Simulation summary

perovskite SrHfO₃ with Sr partly replaced by 1 Bi and 1 K in 8 formula units, most stable configuration found, stress-free, Pm symmetry, pseudocubic setting (a ≤ b ≤ c) by PBEsol on r2SCAN+rVV10 geometries (remark: not checked against measurements) => a-axis Born effective charge averaged over the K atoms 1.20 e, average Born effective charge of K along the b axis 1.26 e, average dynamical effective charge of potassium in the c direction 1.17 e, a-axis Born effective charge averaged over the Hf atoms 5.79 e, average Born effective charge of Hf along the b axis 5.61 e, average dynamical effective charge of hafnium in the c direction 5.69 e